Simulation summary

Task: estimate the PBEsol result for Fr2NbSeBr5 (space group I4mm) (remark: doubtful).
Answer: directionally averaged hole effective mass (harmonic mean) 1.977 m_0

Task: estimate the PBEsol result for Ag2LiRhH6 (space group P-3m1).
Answer: directionally averaged hole effective mass (harmonic mean) 0.486 m_0, Voigt–Reuss–Hill shear modulus 8.60 GPa, VRH-averaged elastic modulus E 24.16 GPa, single-crystal elastic constant C11 82.79 GPa, single-crystal elastic constant C12 70.99 GPa and single-crystal elastic constant C13 10.17 GPa

Task: estimate the r2SCAN result for LuInSb2O8 (space group Cm) (remark: doubtful).
Answer: directionally averaged hole effective mass (harmonic mean) 7.099 m_0

Task: estimate the HSE06 result for InBiS2 (space group R-3m) (remark: doubtful: the gap is so narrow that the bands may be inverted).
Answer: directionally averaged hole effective mass (harmonic mean) 0.097 m_0

Q: What does HLE16 give for Ba2AlInO5 (space group Fmm2) (remark: doubtful)?
A: The directionally averaged hole effective mass (harmonic mean) is 2.906 m_0.

Q: What does rVV10 give for BiPTe2I2 (space group Pm)?
A: The directionally averaged hole effective mass (harmonic mean) is 0.620 m_0, the Voigt–Reuss–Hill shear modulus is 9.51 GPa, the VRH-averaged elastic modulus E is 25.01 GPa and the VRH Poisson's ratio is 0.315.

Task: estimate the vdW-DF2 result for Cd3Sn2ZnO6 (space group C2) (remark: doubtful).
Answer: directionally averaged hole effective mass (harmonic mean) 0.949 m_0

Q: What does r2SCAN give for BiGaO3 (space group Cm)?
A: The directionally averaged hole effective mass (harmonic mean) is 0.975 m_0.

Q: What does PBEsol give for yttrium(III) selenide (Y2Se3) (space group R-3c)?
A: The directionally averaged hole effective mass (harmonic mean) is 0.417 m_0, the Voigt–Reuss–Hill shear modulus is 20.10 GPa, the VRH-averaged elastic modulus E is 54.60 GPa, the single-crystal elastic constant C11 is 89.56 GPa and the single-crystal elastic constant C12 is 56.78 GPa.

Q: What does rVV10 give for Sn4SSe7 (space group P3m1) (remark: doubtful: the gap is so narrow that the bands may be inverted)?
A: The directionally averaged hole effective mass (harmonic mean) is 0.550 m_0.

Q: What does r2SCAN give for Ba2SrV2O8 (space group R-3m)?
A: The directionally averaged hole effective mass (harmonic mean) is 2.585 m_0 and the highest Γ-point phonon frequency of the simulation cell is 902.6 1/cm.

Task: estimate the r2SCAN+D3(BJ)-ATM result for MgSc2HfO6 (space group R-3).
Answer: directionally averaged hole effective mass (harmonic mean) 2.823 m_0

Q: What does LDA give for IrPTe (space group P213)?
A: The directionally averaged hole effective mass (harmonic mean) is 0.363 m_0, the Voigt–Reuss–Hill shear modulus is 112.4 GPa, the VRH-averaged elastic modulus E is 281.2 GPa, the single-crystal elastic constant C11 is 381.9 GPa and the single-crystal elastic constant C12 is 91.85 GPa.

Task: estimate the LDA result for MgSiO3 (space group P21/m) (remark: doubtful).
Answer: directionally averaged hole effective mass (harmonic mean) 5.177 m_0

Task: estimate the SOGGA result for Cd2Zn2SeTe3 (space group Cm).
Answer: directionally averaged hole effective mass (harmonic mean) 0.144 m_0

Q: What does MGGAC give for CsIrTe2 (space group R-3m)?
A: The directionally averaged hole effective mass (harmonic mean) is 1.191 m_0.

Task: estimate the LDA result for Cu2TeI6 (space group R-3).
Answer: directionally averaged hole effective mass (harmonic mean) 0.477 m_0, Voigt–Reuss–Hill shear modulus 8.66 GPa, VRH-averaged elastic modulus E 22.58 GPa, single-crystal elastic constant C11 44.06 GPa and single-crystal elastic constant C12 18.62 GPa

Q: What does TASK give for scandium(III) telluride (Sc2Te3) (space group R-3)?
A: The directionally averaged hole effective mass (harmonic mean) is 0.252 m_0.

Q: What does mBEEF give for BaCaSn2Te4 (space group P2/m)?
A: The directionally averaged hole effective mass (harmonic mean) is 0.285 m_0.

Q: What does PBEsol give for CsNaMg2Sb2 (space group P4mm)?
A: The directionally averaged hole effective mass (harmonic mean) is 0.455 m_0, the Voigt–Reuss–Hill shear modulus is 9.18 GPa, the VRH-averaged elastic modulus E is 23.66 GPa, the single-crystal elastic constant C11 is 51.88 GPa and the single-crystal elastic constant C12 is 3.88 GPa.

Task: estimate the r2SCAN result for K3H3Br2ClI3 (space group P1) (remark: doubtful).
Answer: directionally averaged hole effective mass (harmonic mean) 1.524 m_0

Q: What does TASK give for Ga2B3P5 (space group Imm2)?
A: The directionally averaged hole effective mass (harmonic mean) is 0.337 m_0.

Task: estimate the r2SCAN result for YIn3GaN5 (space group R3m).
Answer: directionally averaged hole effective mass (harmonic mean) 0.479 m_0

Task: estimate the mTASK result for MgTiRhAl (space group F-43m).
Answer: directionally averaged hole effective mass (harmonic mean) 0.892 m_0